a-InGaZnO4 cooled at a rate of 270 × 10¹² K/s, Ga atom (bonded to 4 O; 3.91 Å from the defect) at an O vacancy holding one H (charge -1; as H on metal; the missing O was bonded to 2 In, 1 Ga and 1 Zn; nearest metals Ga at 1.8 Å, Zn at 1.9 Å, In at 2.3 Å, In at 3.5 Å and In at 3.6 Å) by DFT (r2SCAN) (remark: not checked against measurements; a learned potential made the glass; metals trap two of the electrons, and in HSE06 such forms are almost never as stable as charge +1; includes a lasting rearrangement of the glass; without the cell's charged background, about 0.2 eV higher per unit of positive charge; with the core hole its sign may differ) => Ga 1s binding energy shift in the initial-state approximation, relative to the Ga mean in the pristine film -0.24 eV, change in the atom's initial-state Ga 1s binding energy on introducing the defect -0.21 eV